Calculations on the gas-phase oxidative addition Ru(dmbd)(CO)2 + H2 → RuH2(dmbd)(CO)2 (dmbd: 2,3-dimethylbutadiene) with ωB97X-D3(BJ) (remark: a species has a lower, rearranged form; the path may end in a higher isomer of the product) yield a reaction entropy at 298 K and 1 bar of -123.8 J/(mol K) and a zero-point contribution to the reaction enthalpy of 15.8 kJ/mol.
Calculations on (111)-oriented polar orthorhombic Hf$_{0.5}$Zr$_{0.5}$O$_{2}$ (space group Pca2_1) between short-circuited (0001)-oriented titanium electrodes (d = 6 cation planes, ordered cation sublattice, hcp Ti strained to be commensurate with the film, one domain, abrupt junctions, P referred to the cubic fluorite parent phase) with TASK on r2SCAN+rVV10 geometries (remark: not checked against measurements; the electrode is strained by up to 7.9%; an electrode reconstructed) yield an out-of-plane electric field in the film (negative if it opposes the polarization) of 1.2 MV/cm.
With LDA, we obtain for antipolar orthorhombic ZrO$_{2}$ (space group Pbca) with substitutional scandium at 6.25% of cation sites, charge-compensating vacancies at 1.56% of O sites and uncompensated vacancies at another 1.56% of O sites (fully relaxed Zr$_{30}$Sc$_{2}$O$_{62}$ supercell, one special quasi-random structure) (remark: not checked against measurements) an energy relative to the polar Pca21 phase of -9.2 meV per formula unit.
With rev-vdW-DF2 on r2SCAN+rVV10 geometries, we obtain for isolated Na atom on a suspended pristine 1T-TiS$_{2}$ monolayer (remark: not checked against measurements) a barrier to pass through the sheet from where it lands of 4.30 eV.
Calculations on the reaction Ru(PhEt)(Et-chd) → Ru(PhEt)* + Et-chd (Ru(PhEt)(Et-chd) = (1-ethyl-1,4-cyclohexadiene)(ethylbenzene)ruthenium) at a full inhibitor layer of butylphosphonic acid (bound by BuPO3H2 + OH* → PC4H10O3* + H2O; 3.4 per nm²), less one molecule per cell, on amorphous SiO$_{2}$ with 4.1 OH/nm² (1.45 nm² surface unit cell) with optB88-vdW//r2SCAN+rVV10 (remark: not checked against measurements; from a constrained structure, not a true saddle; one patch of a glass that a learned potential made; the constraint may raise the top; the slab has a lower form; the true top may be higher) yield a transition-state energy (relative to the separated reactants) of 1.81 eV, an activation barrier (from the adsorbed state) of 3.25 eV and a shift of the transition-state energy by the inhibitor (inhibited less uninhibited surface, each at its best site) of 1.83 eV.
Calculations on interstitial O in amorphous Ga-Zn-O with an Ga/Zn atomic ratio of 5/1 (at a site where it rests at charge 0 as a peroxide ion, with O bonded to Ga at 1.87 Å, and O bonded to Ga at 1.87 Å, Ga at 2.11 Å) with DD-PBE0 (remark: a learned potential made the glass; not checked against measurements, and a related check on crystals missed; one site in one model; includes a lasting rearrangement of the glass) yield a transition level below conduction band (0/-2) of 2.41 eV and a transition level above valence band (0/-2) of 2.54 eV.
Calculations on a Zn atom (bonded to 4 O; 3.30 Å from the defect) at interstitial H (charge -1; as H on metal; nearest metals Ga at 1.6 Å, Zn at 1.8 Å, Zn at 2.9 Å, Zn at 3.2 Å and Zn at 3.3 Å) in non-crystalline InGaZnO$_{4}$ with LAK on r2SCAN geometries (remark: such values missed their lab check; a learned potential made the glass; the structure isn't a minimum in HSE06; usually not the lowest form at this charge; the sign means little, as η is near 1) yield a quadrupole coupling C_Q of ⁶⁷Zn of 14.3 MHz.
With transition-state theory on r2SCAN+rVV10, we obtain for MoCl5 adsorbed on a full inhibitor layer of acetic acid (bound by AcOH → C2H3O2* + ½ H2; 6.8 per nm²) on bare Co(0001) surface (1.47 nm² surface unit cell) (remark: not checked against measurements; each molecule is taken to wait as the bound ion; the adsorbed precursor is ionized, so this holds only at about one per cell; with estimated vibrations) a Arrhenius activation energy of molecular desorption (400 °C) of 1.65 eV, a log10 of the prefactor of molecular desorption in s⁻¹ (400 °C) of 16.8, a log10 of the rate constant of molecular desorption in s⁻¹ (250 °C) of 0.9, a log10 of the rate constant of molecular desorption in s⁻¹ (400 °C) of 4.5 and a log10 of the rate constant of molecular desorption in s⁻¹ (550 °C) of 6.7.